DFT results

transition-state theory on rev-vdW-DF2//r2SCAN+rVV10 gives the reaction Ru(tmm)(CO)3 → Ru(tmm)(CO)2* + CO* (Ru(tmm)(CO)3 = tricarbonyl(trimethylenemethane)ruthenium) at a full inhibitor layer of phenol (bound by phenol → C6H5O* + ½ H2; 2.5 per nm²) on Ru (0001), bare (supercell area 1.57 nm², p_gas = 10 Pa) (remark: not checked against measurements; from a constrained structure, not a true saddle; the inhibitors move aside, over an unknown barrier; the product can fall back, so it assumes a further step that takes 1 s; the top may be a constrained point on the way into the layer; with estimated vibrations) a log10 of net reaction events per site per second at 150 °C, disregarding competing reactions of -14.8, a log10 of net reaction events per site per second at 250 °C, disregarding competing reactions of -13.9 and a log10 of net reaction events per site per second at 350 °C, disregarding competing reactions of -13.9.
transition-state theory on ωB97M-V//r2SCAN+rVV10 predicts that the reaction Ru(tmm)(CO)3 → Ru(tmm)(CO)2* + CO (Ru(tmm)(CO)3 = tricarbonyl(trimethylenemethane)ruthenium) at a full inhibitor layer of aniline (bound by aniline → aniline*; 3.3 per nm²) on amorphous HfO2 bearing 6.7 fluorine atoms per square nanometer (supercell area 1.19 nm², p_gas = 10 Pa) (remark: not checked against measurements; from a constrained structure, not a true saddle; one patch of a glass that a learned potential made; the slab has a lower form; with estimated vibrations) has a log10 of net reaction events per site per second at 150 °C, disregarding competing reactions of -21.3, a log10 of net reaction events per site per second at 250 °C, disregarding competing reactions of -17.4 and a log10 of net reaction events per site per second at 350 °C, disregarding competing reactions of -14.7.
transition-state theory on r2SCAN+rVV10 predicts that the reaction Ru(tmm)(CO)3 → Ru(tmm)(CO)2* + CO (Ru(tmm)(CO)3 = tricarbonyl(trimethylenemethane)ruthenium) at a full inhibitor layer of butanethiol (bound by BuSH + OH* → C4H9S* + H2O; 5.7 per nm²) on wurtzite CoO(0001) with 5.7 bridging OH per nm² (a model of cobalt's native oxide) (1.40 nm² cell, gas at 10 Pa) (remark: not checked against measurements; a structure isn't fully relaxed; from a constrained structure, not a true saddle; the final products' energy is unknown; with estimated vibrations) has a log10 of net reaction events per site per second at 150 °C, disregarding competing reactions of -89.9, a log10 of net reaction events per site per second at 250 °C, disregarding competing reactions of -72.8 and a log10 of net reaction events per site per second at 350 °C, disregarding competing reactions of -61.2.
transition-state theory on r2SCAN+rVV10 gives the reaction Ru(EtCp)2 → C14H17Ru* + H* (by C-H scission; Ru(EtCp)2 = bis(ethylcyclopentadienyl)ruthenium) at a full inhibitor layer of (dimethylamino)trimethylsilane (bound by SiMe3(NMe2) → SiC5H14N* + ½ H2; 1.9 per nm²) on Ir (111), bare (supercell area 1.59 nm², p_gas = 10 Pa) (remark: not checked against measurements; assumes that the H is carried off; with estimated vibrations) a log10 of net reaction events per site per second at 150 °C, disregarding competing reactions of -7.4, a log10 of net reaction events per site per second at 250 °C, disregarding competing reactions of -6.5 and a log10 of net reaction events per site per second at 350 °C, disregarding competing reactions of -5.8.
transition-state theory on HSE06-D3(BJ)//r2SCAN+rVV10 predicts that the reaction MoF6 → MoF5* + F* at a full inhibitor layer of (dimethylamino)trimethylsilane (bound by SiMe3(NMe2) + H* → SiC3H9* + C2H7N; 2.7 per nm²) on OH-terminated amorphous Al2O3 (7.2 OH nm⁻²) (supercell area 1.11 nm², p_gas = 10 Pa) (remark: not checked against measurements; one patch of a glass that a learned potential made; the slab has a lower form; with estimated vibrations) has a log10 of net reaction events per site per second at 250 °C, disregarding competing reactions of -20.1 and a log10 of net reaction events per site per second at 400 °C, disregarding competing reactions of -16.0.
transition-state theory on rev-vdW-DF2//r2SCAN+rVV10 gives the reaction Ge-H* + MoCl5 → Ge-MoCl4* + HCl at a full inhibitor layer of (dimethylamino)trimethylsilane (bound by SiMe3(NMe2) + H* → SiC3H9* + C2H7N; 3.3 per nm²) on Si0.5Ge0.5(100), with OH on each dimer's Si and H on its Ge, on alternate sides of the row (1.22 nm² cell, gas at 10 Pa) (remark: not checked against measurements; an electron may have moved between the precursor and the surface; from a constrained structure, not a true saddle; one random arrangement of the alloy; the final products' energy is unknown; with estimated vibrations) a log10 of net reaction events per site per second at 250 °C, disregarding competing reactions of -33.5, a log10 of net reaction events per site per second at 400 °C, disregarding competing reactions of -26.1 and a log10 of net reaction events per site per second at 550 °C, disregarding competing reactions of -21.3.
transition-state theory on r2SCAN+rVV10 predicts that the reaction [C4H9S]* + Si2Cl6 → Cl* + [C4H9S]Si(SiCl3)Cl2 at a full inhibitor layer of butanethiol (bound by BuSH → C4H9S* + ½ H2; 6.1 per nm²), less one molecule per cell, on W (110), bare (supercell area 1.48 nm², p_gas = 10 Pa) (remark: not checked against measurements; from a constrained structure, not a true saddle; the reference layer relaxed to a lower form; the top may be a constrained point on the way into the layer; with estimated vibrations) has a log10 of net reaction events per site per second at 250 °C, disregarding competing reactions of -14.0, a log10 of net reaction events per site per second at 400 °C, disregarding competing reactions of -11.1 and a log10 of net reaction events per site per second at 550 °C, disregarding competing reactions of -9.2.
transition-state theory on rev-vdW-DF2//r2SCAN+rVV10 gives the reaction [C4H7O2]* + HfCp(NMe2)3 → NMe2* + [C4H7O2]Hf(C5H5)(NMe2)2* (HfCp(NMe2)3 = (cyclopentadienyl)tris(dimethylamido)hafnium) at a full inhibitor layer of butanoic acid (bound by nPrCOOH → C4H7O2* + ½ H2; 6.1 per nm²) on Cu (111), bare (supercell area 1.48 nm², p_gas = 10 Pa) (remark: not checked against measurements; a surface atom is drawn up, over an unknown barrier; from a constrained structure, not a true saddle; the final products' energy is unknown; with estimated vibrations) a log10 of net reaction events per site per second at 150 °C, disregarding competing reactions of -67.6, a log10 of net reaction events per site per second at 250 °C, disregarding competing reactions of -55.2 and a log10 of net reaction events per site per second at 350 °C, disregarding competing reactions of -46.7.
transition-state theory on r2SCAN+rVV10 predicts that the reaction O-[C3H9Si]* + ZrCp(NMe2)3 → O-Zr(C5H5)(NMe2)2* + [C3H9Si]NMe2 (ZrCp(NMe2)3 = (cyclopentadienyl)tris(dimethylamido)zirconium) at a full inhibitor layer of (dimethylamino)trimethylsilane (bound by SiMe3(NMe2) + H* → SiC3H9* + C2H7N; 2.8 per nm²), less one molecule per cell, on OH-terminated amorphous SiO2 (4.1 OH nm⁻²) (supercell area 1.45 nm², p_gas = 10 Pa) (remark: not checked against measurements; a higher saddle may lie on the way; a spectator ligand has slipped on or left its metal; from a constrained structure, not a true saddle; one patch of a glass that a learned potential made; the slab has a lower form; with estimated vibrations) has a log10 of net reaction events per site per second at 150 °C, disregarding competing reactions of -27.7, a log10 of net reaction events per site per second at 250 °C, disregarding competing reactions of -23.1 and a log10 of net reaction events per site per second at 350 °C, disregarding competing reactions of -19.9.
transition-state theory on optB88-vdW//r2SCAN+rVV10 predicts that the reaction Ru(acac)2* + H2 → RuH(acac)* + Hacac on AlN(0001), with NH2 on three in four of the top Al atoms and NH3 on the rest, carrying the product of N-H* + Ru(acac)3 → N-Ru(acac)2* + Hacac (1.00 nm² cell, gas at 10 Pa) (remark: not checked against measurements; a lower path may exist; the polar slab has an unscreened field; the precursor's own reaction is doubtful) has a log10 of net reaction events per site per second at 150 °C, disregarding competing reactions of -9.6, a log10 of net reaction events per site per second at 250 °C, disregarding competing reactions of -7.3, a log10 of net reaction events per site per second at 350 °C, disregarding competing reactions of -5.8 and a log10 of net reaction events per site per second at 450 °C, disregarding competing reactions of -4.7.
transition-state theory on HSE06-D3(BJ)//r2SCAN+rVV10 predicts that the reaction Ru(acac)2* + H2 → RuH(acac)* + Hacac on amorphous MoO3 with 4.1 OH per nm² (a model of molybdenum's native oxide), carrying the product of O-H* + Ru(acac)3 → O-Ru(acac)2* + Hacac (supercell area 1.46 nm², p_gas = 10 Pa) (remark: not checked against measurements; one patch of a glass that a learned potential made; the precursor's own reaction is doubtful) has a log10 of net reaction events per site per second at 150 °C, disregarding competing reactions of -14.8, a log10 of net reaction events per site per second at 250 °C, disregarding competing reactions of -11.5, a log10 of net reaction events per site per second at 350 °C, disregarding competing reactions of -9.3 and a log10 of net reaction events per site per second at 450 °C, disregarding competing reactions of -7.6.
transition-state theory on rev-vdW-DF2//r2SCAN+rVV10 gives the reaction Zr(NMe2)4 → Zr(NMe2)3* + NMe2* (Zr(NMe2)4 = tetrakis(dimethylamido)zirconium) at a full inhibitor layer of aniline (bound by aniline + OH* → C6H6N* + H2O; 2.3 per nm²), less one molecule per cell, on hydroxylated monoclinic ZrO2(-111), with 4.5 bridging OH per nm² (1.33 nm² cell, gas at 10 Pa) (remark: not checked against measurements; other bonds change too; the product can fall back, so it assumes a further step that takes 1 s; with estimated vibrations) a log10 of net reaction events per site per second at 150 °C, disregarding competing reactions of 3.6, a log10 of net reaction events per site per second at 250 °C, disregarding competing reactions of -1.1 and a log10 of net reaction events per site per second at 350 °C, disregarding competing reactions of -4.3.
transition-state theory on r2SCAN+rVV10 predicts that the reaction [C6H6N]* + Cu(dmap)2 → dmap* + [C6H6N]Cu(dmap) (Cu(dmap)2 = bis(1-dimethylamino-2-propoxo)copper) at a full inhibitor layer of aniline (bound by aniline → C6H6N* + ½ H2; 4.5 per nm²) on pristine (100) surface of TiN (supercell area 1.78 nm², p_gas = 10 Pa) (remark: not checked against measurements; from a constrained structure, not a true saddle; its electronic state is in doubt; the final products' energy is unknown; with estimated vibrations) has a log10 of net reaction events per site per second at 150 °C, disregarding competing reactions of -57.7, a log10 of net reaction events per site per second at 250 °C, disregarding competing reactions of -47.2 and a log10 of net reaction events per site per second at 350 °C, disregarding competing reactions of -40.1.
transition-state theory on rev-vdW-DF2//r2SCAN+rVV10 predicts that the reaction Ru(EtCp)(dmpd) → C14H19Ru* + H* (by C-H scission; Ru(EtCp)(dmpd) = (2,4-dimethylpentadienyl)(ethylcyclopentadienyl)ruthenium) on clean (001) surface of C54-type TiSi2 (supercell area 1.57 nm², p_gas = 10 Pa) (remark: this method missed its lab check on sticking probabilities; a higher saddle may lie on the way; its electronic state is in doubt; other bonds change too; the adsorbed molecule has a nearly broken bond; the slab has a lower form; with estimated vibrations) has a log10 of net reaction events per site per second at 150 °C, disregarding competing reactions of 4.1, a log10 of net reaction events per site per second at 250 °C, disregarding competing reactions of 4.1, a log10 of net reaction events per site per second at 350 °C, disregarding competing reactions of 4.1 and a log10 of net reaction events per site per second at 450 °C, disregarding competing reactions of 4.1.
transition-state theory on rev-vdW-DF2//r2SCAN+rVV10 gives the reaction Si(OH)(OtBu)3 → Si(OH)(OtBu)2* + OtBu* (Si(OH)(OtBu)3 = tris(tert-butoxy)(hydroxy)silane) at a full inhibitor layer of butanethiol (bound by BuSH → C4H9S* + ½ H2; 5.9 per nm²), less one molecule per cell, on bare Mo(110) (1.54 nm² cell, gas at 10 Pa) (remark: not checked against measurements; a structure isn't fully relaxed; a surface atom is drawn up, over an unknown barrier; from a constrained structure, not a true saddle; the final products' energy is unknown; the inhibitors move aside, over an unknown barrier; with estimated vibrations) a log10 of net reaction events per site per second at 150 °C, disregarding competing reactions of -98.2, a log10 of net reaction events per site per second at 250 °C, disregarding competing reactions of -80.2 and a log10 of net reaction events per site per second at 350 °C, disregarding competing reactions of -67.9.
transition-state theory on r2SCAN+rVV10 predicts that the reaction O-[C6H11]* + MoO2Cl2 → O-MoOCl2(O[C6H11])* at a full inhibitor layer of 3-hexyne (bound by hexyne + H* → C6H11*; 2.7 per nm²) on W native oxide, modeled as a-WO3 with 4.1 OH/nm² (supercell area 1.46 nm², p_gas = 10 Pa) (remark: not checked against measurements; a surface atom is drawn up, over an unknown barrier; from a constrained structure, not a true saddle; its electronic state is in doubt; one patch of a glass that a learned potential made; the product can fall back, so it assumes a further step that takes 1 s; with estimated vibrations) has a log10 of net reaction events per site per second at 250 °C, disregarding competing reactions of -20.8, a log10 of net reaction events per site per second at 400 °C, disregarding competing reactions of -19.0 and a log10 of net reaction events per site per second at 550 °C, disregarding competing reactions of -18.1.
transition-state theory on rev-vdW-DF2//r2SCAN+rVV10 gives the reaction Si-H* + HfCp(NMe2)3 → Si-Hf(NMe2)3* + CpH (HfCp(NMe2)3 = (cyclopentadienyl)tris(dimethylamido)hafnium) on Si(110), with one H on each top Si atom (1.25 nm² cell, gas at 10 Pa) (remark: this method missed its lab check on sticking probabilities; with estimated vibrations) a log10 of net reaction events per site per second at 150 °C, disregarding competing reactions of -23.1, a log10 of net reaction events per site per second at 250 °C, disregarding competing reactions of -19.2, a log10 of net reaction events per site per second at 350 °C, disregarding competing reactions of -16.6 and a log10 of net reaction events per site per second at 450 °C, disregarding competing reactions of -14.6.
transition-state theory on optB88-vdW//r2SCAN+rVV10 gives the reaction Ge-H* + aniline → Ge-NHPh* + H2 on Ge(100) (2×1) reconstructed surface with every dimer atom capped by one H (supercell area 1.28 nm², p_gas = 10 Pa) (remark: r2SCAN+rVV10 missed its lab check on sticking probabilities; a lower path may exist; with estimated vibrations) a log10 of net reaction events per site per second at 150 °C, disregarding competing reactions of -17.8, a log10 of net reaction events per site per second at 250 °C, disregarding competing reactions of -14.5, a log10 of net reaction events per site per second at 350 °C, disregarding competing reactions of -12.3 and a log10 of net reaction events per site per second at 450 °C, disregarding competing reactions of -10.6.
transition-state theory on optB88-vdW//r2SCAN+rVV10 predicts that the reaction N-H* + Ru(EtCp)2 → N-Ru(EtCp)* + EtCpH (Ru(EtCp)2 = bis(ethylcyclopentadienyl)ruthenium) at a full inhibitor layer of pinacolborane (bound by HBpin + H* → BC6H12O2* + H2; 1.7 per nm²) on amorphous Si3N4 with 4.3 NH2 and 4.3 NH per nm² (1.16 nm² cell, gas at 10 Pa) (remark: not checked against measurements; its edge-sharing tetrahedra may be unusually reactive; one patch of a glass that a learned potential made; the slab has a lower form; with estimated vibrations) has a log10 of net reaction events per site per second at 150 °C, disregarding competing reactions of -21.8, a log10 of net reaction events per site per second at 250 °C, disregarding competing reactions of -16.9 and a log10 of net reaction events per site per second at 350 °C, disregarding competing reactions of -13.7.
transition-state theory on rev-vdW-DF2//r2SCAN+rVV10 predicts that the reaction [C2H5O]* + Hf(NMe2)4 → NMe2* + [C2H5O]Hf(NMe2)3 (Hf(NMe2)4 = tetrakis(dimethylamido)hafnium) at a full inhibitor layer of ethanol (bound by EtOH → C2H5O* + ½ H2; 7.8 per nm²), less one molecule per cell, on bare cubic TaN(100), distorted (1.54 nm² cell, gas at 10 Pa) (remark: not checked against measurements; a structure isn't fully relaxed; from a constrained structure, not a true saddle; its electronic state is in doubt; the final products' energy is unknown; the ideal slab's distortion is peculiar to this cell; with estimated vibrations) has a log10 of net reaction events per site per second at 150 °C, disregarding competing reactions of -63.4, a log10 of net reaction events per site per second at 250 °C, disregarding competing reactions of -52.9 and a log10 of net reaction events per site per second at 350 °C, disregarding competing reactions of -45.8.
transition-state theory on optB88-vdW//r2SCAN+rVV10 gives the reaction MoO2Cl2 → MoOCl2* + O* at a full inhibitor layer of butylphosphonic acid (bound by BuPO3H2 → PC4H10O3* + ½ H2; 5.4 per nm²) on Co (0001), bare (supercell area 1.47 nm², p_gas = 10 Pa) (remark: not checked against measurements; a higher saddle may lie on the way; an unconfirmed saddle; the inhibitors move aside, over an unknown barrier; the product can fall back, so it assumes a further step that takes 1 s; the top may be a constrained point on the way into the layer; with estimated vibrations) a log10 of net reaction events per site per second at 250 °C, disregarding competing reactions of -39.5, a log10 of net reaction events per site per second at 400 °C, disregarding competing reactions of -30.7 and a log10 of net reaction events per site per second at 550 °C, disregarding competing reactions of -25.2.
transition-state theory on r2SCAN+rVV10 gives the reaction [C4H9S]* + MoCl5 → Cl* + [C4H9S]MoCl4 at a full inhibitor layer of butanethiol (bound by BuSH → C4H9S* + ½ H2; 5.4 per nm²), less one molecule per cell, on Pt (111), bare (supercell area 1.67 nm², p_gas = 10 Pa) (remark: not checked against measurements; a lower path may exist; from a constrained structure, not a true saddle; the products lie above the transition state; the separated products may be too high; the top may be a constrained point on the way into the layer; with estimated vibrations) a log10 of net reaction events per site per second at 250 °C, disregarding competing reactions of -2.9, a log10 of net reaction events per site per second at 400 °C, disregarding competing reactions of 0.4 and a log10 of net reaction events per site per second at 550 °C, disregarding competing reactions of 1.4.